DFT results

Q: What does DFT (r2SCAN) give for tetragonal intermetallic VW8 (I4/mmm)?
A: The shear modulus is 149 GPa and the Young's modulus is 385 GPa.

Task: estimate the hybrid DFT (HSE06) result for tetragonal potassium sodium vanadium oxide KNa2VO4 (I-42m).
Answer: theoretical band gap 5.55 eV

Task: estimate the DFT (r2SCAN) result for the (110) surface plane of orthorhombic TiGeSi (Fdd2).
Answer: work function 4.29 eV

Q: What does DFT (r2SCAN) give for the (010) surface plane of orthorhombic Zn2OH(OH) (Cmc21)?
A: The ionization potential is 6.50 eV.

Q: What does DFT (PBEsol) give for Zr12BC6N5 (P-3m1)?
A: The volume is 12.5 Å³/atom.

Q: What does DFT (PBEsol) give for hexagonal zinc sulfide ZnS (P6422)?
A: The bulk modulus is 88 GPa.
In experiments on ZnS (sphalerite, F-43m), the bulk modulus is 77.1 GPa (298 K, adiabatic).

Q: What does DFT (r2SCAN) give for orthorhombic strontium uranium oxide SrUO4 (Cmmm)?
A: The magnetic moment is 0.00 μB/atom.

Task: estimate the r2SCAN+rVV10 result for HgTe (P6222).
Answer: density 8.79 g/cm³, energy above competing phases 50 meV/atom, cohesive energy 1.73 eV/atom and states at Fermi level 0.02 per eV per atom
When HgTe (F-43m) is measured, the density is 8.17 g/cm³ and the cohesive energy is 1.6 eV per atom (298 K).

Task: estimate the rev-vdW-DF2 result for orthorhombic intermetallic SrIrPb2 (Cmcm).
Answer: density 11.11 g/cm³, energy above competing phases 70 meV/atom and states at Fermi level 0.55 per eV per atom

Q: What does DFT (r2SCAN) give for the (11-20) surface plane of hexagonal intermetallic Sc4InGa (P-6m2)?
A: The work function is 3.77 eV.

Q: What does DFT (r2SCAN) give for tetragonal intermetallic PrAu2Al2 (P4/nmm) (remark: 4f moments left out)?
A: The magnetic moment is 0.00 μB/atom.

Task: estimate the DFT (r2SCAN) result for NiOs9Cu6Zn2H2 (P3m1).
Answer: shear modulus 117 GPa and Young's modulus 302 GPa

Task: estimate the HSE06+D3 result for orthorhombic AuSbP2F12 (Cmce).
Answer: formation energy -2.30 eV/atom

Task: estimate the r2SCAN+rVV10 result for HgIn4Te3 (P2/c).
Answer: bulk modulus 40 GPa

Task: estimate the DFT (r2SCAN) result for rhombohedral tin vanadium oxide Sn5V6O24 (R3).
Answer: theoretical band gap 3.08 eV

Q: What does r2SCAN+rVV10 give for monoclinic Rb6PtAu5SnSb3 (Pm)?
A: The density is 6.97 g/cm³ and the cohesive energy is 3.04 eV/atom.